Calculated properties

Q: What does r²SCAN give for layered hexagonal GaN doped with 8.33 cat% B, held flat (pinned to the wurtzite polymorph's (0001) surface mesh, biaxial in-plane strain of -2%, cation disorder from a single Ga$_{44}$B$_4$N$_{48}$ SQS) (remark: not checked against measurements)?
A: The ΔE vs. wurtzite film is 525.3 meV per formula unit.

Q: What does one-shot HSE06 on r²SCAN+rVV10 orbitals and geometries give for a substrate-free ZrO$_2$ film 6 cation layers thick, cut parallel to the ($\bar{1}$11) plane of the monoclinic P21/c crystal (2 H$_2$O(ads) per side per cell, cell area 44 Å²) (remark: the same calculation in r2SCAN+rVV10 missed its lab check)?
A: The surface energy (mean of both faces, relative to the crystal and free H2O at 0 K) is 0.22 J m⁻² and the adsorption energy per H$_2$O relative to the bare film (negative if favorable) is -1.140 eV.

Task: estimate the HSE06 on r²SCAN geometries result for a Zn atom (bonded to 4 O; 2.55 Å from the defect) at an O vacancy holding two H (charge 0; as two H on metals; the missing O was bonded to 3 In and 1 Zn; nearest metals Zn at 2.1 Å, In at 2.2 Å, In at 2.3 Å, In at 2.5 Å and Zn at 3.1 Å) in amorphous In-Ga-Zn oxide (In:Ga:Zn = 4:2:3) (remark: such values missed their lab check; a learned potential made the glass).
Answer: ⁶⁷Zn NMR quadrupolar coupling parameter C_Q 13.9 MHz

Task: estimate the r²SCAN on r²SCAN+rVV10 geometries result for an N atom (bonded to 5 Mo of the surface) of reacted NF3 (split into N (on Mo) and 3 × F (on Mo)) on (110) surface of molybdenum with a 2×1 superstructure of oxygen in threefold hollows at half-monolayer coverage (θ = 0.89 nm⁻²) (remark: other products may be lower).
Answer: N Bader charge (ground state) -1.42 e, final-state Bader charge of N, including the core-hole charge -1.26 e and increase in the adsorbate's Bader electron population with the core hole (an overestimate of the charge transfer) 0.86

Q: What does r²SCAN with half a core hole give for an O atom (neighbours Ga at 1.88 Å (which has 4 O), Zn at 2.03 Å (4 O), Zn at 2.05 Å (4 O); 3.58 Å from the defect) at an O vacancy (charge +2; the missing O was bonded to 1 In and 2 Ga; nearest metals In at 1.8 Å, Ga at 2.1 Å, Ga at 2.9 Å, Zn at 3.2 Å and Ga at 3.3 Å) in amorphous mixed oxide of indium, gallium and zinc in the atomic proportions 1:2:1 (broadening width 1 eV, energies corrected to reproduce the experimental peak in ZnO) (remark: not checked against measurements; a learned potential made the glass)?
A: The O K-edge XANES peak height (absolute cross section, peak 1 of 3) is 1.61 Mb, the O K-edge absorption cross section at the 2nd of 3 peaks is 0.94 Mb and the O K-edge XANES peak cross-section (peak 3 of 3) is 0.58 Mb.

Task: estimate the r²SCAN+rVV10 result for the etch step (*Ge)3GeH + H2O(g) + H2O(g) → (*Ge)2GeH(OH) + *GeH + H2O(g) (H2O breaking the Ge-Ge back bond, with a second H2O as the proton's relay) on H-covered Ge(111) with one adatom bound to each topmost Ge (1.25 nm² supercell).
Answer: out-of-plane dipole change per cell at the transition state (relative to the surface before reaction, positive outwards) 0.27 e Å and change in outward dipole moment per cell after the reaction step and removal of any gaseous product, relative to the surface before the step 0.11 e Å

Task: estimate the r²SCAN result for the 12 O atoms (those within 4 Å of the defect) at an O vacancy (charge +2; the missing O was bonded to 3 In and 1 Zn; nearest metals Zn at 1.7 Å, In at 2.2 Å, In at 2.3 Å, Ga at 3.1 Å and Ga at 3.3 Å) in InGaZnO$_4$ with an amorphous structure (remark: not checked against measurements; a learned potential made the glass; includes a lasting rearrangement of the glass; without the cell's charged background, about 0.2 eV higher per unit of positive charge).
Answer: mean O 1s binding energy shift in the initial-state approximation, relative to the same atoms without the defect -0.05 eV

Task: estimate the DD-PBE0 result for one N atom replacing one O atom in amorphous In-Ga-Zn oxide (In:Ga:Zn atomic ratio 3:1:1) (avg. over sites) (remark: a learned potential made the glass; not checked against measurements, and a related check on crystals missed).
Answer: reaction energy for filling the oxygen vacancy with ½N$_2$ (charge state 0 → -1, Fermi level at the CBM, negative if favorable) 0.44 eV

Q: What does rev-vdW-DF2 on r²SCAN+rVV10 geometries give for the reaction Si-CH3 + NH3 → Si-NH2 + CH4 of one molecule with one Si-CH3 bond in non-crystalline SiC hydrogenated to 42 at.% H (cell formula Si$_{40}$C$_{44}$H$_{60}$) (at one 1.87 Å bond picked for a low transition state, with the attacked Si bonded to 1 H and 3 C, and the leaving C to 3 H and 1 Si at angles of 107°, 112° and 114° to the bond) (remark: not checked against measurements; the glass is a bond-switching model)?
A: The energy of the molecular precursor state relative to the gas-phase molecule plus the empty glass is 0.01 eV.

Q: What does harmonic transition-state theory on optB88-vdW//rev-vdW-DF2 give for the reaction Ti(cyclo[CCHCHCHCH])(CH3)2(Cp)* → Ti(CH3)2(Cp)* + cyclo[CCHCHCHCH]* on N/Ti-terminated TiN(100) (remark: the same calculation in rev-vdW-DF2 missed its lab check on barriers; a lower minimum than the products' lies just after the saddle; only an estimate, as no saddle converged)?
A: The log10 of the backward rate constant in site⁻¹ s⁻¹ at 300 °C and unit coverages is 8.1.

Q: What does rev-vdW-DF2 give for an ordered monolayer of the phosphonic acid C8H19O3P (R-PO(OH)2 → RPO3* + H2, R = octyl) on bare (0001)-oriented cobalt surface (remark: this kind of calculation missed its lab check)?
A: The surface density that minimises the energy per adsorbed molecule (3.17, 3.81 and 4.76 compared) is 4.76 molecules/nm².

Q: What does r²SCAN give for N on O's site in a stack of amorphous Al2O3 between TaN(001) electrodes with 4.8 more O per nm² (8.8 Å from the electrode's outer plane at interface 1, in the amorphous Al2O3, at a site bonded to 3 Al, 8.0×10¹³ per cm²) (remark: one site in one model)?
A: The charge state of the defect when the electrode sets the Fermi level is -1 e, the number of electrons the electrode gains from the defect, from Bader analysis is -0.38, the net atomic charge of N from Bader analysis is -2.43 e and the length of the shortest bond formed by the N atom, with Al is 1.76 angstrom.